Calculated properties

## high quartz (silica)
SevenNet-0+D3(BJ) (machine-learned potential) results
ΔE relative to P41212: 3.51 meV atom⁻¹